DFT results

1. InGaZnO4 (amorphous, low density, 4.75 g/cm³), In atom (with a share of the trapped electrons; neighbours O at 2.20, 2.21 and 2.22 Å; nearest metal In at 2.81 Å; 2.24 Å from the defect) at an O vacancy (charge 0; the missing O was bonded to 3 In and 1 Ga; nearest metals In at 2.0 Å, Ga at 2.0 Å, In at 2.2 Å, In at 2.5 Å and Zn at 3.5 Å): DFT (r2SCAN) (remark: such values missed their lab check, which had only other elements; a learned potential made the glass) quadrupole coupling C_Q of ¹¹⁵In -129 MHz, field-gradient asymmetry η 0.47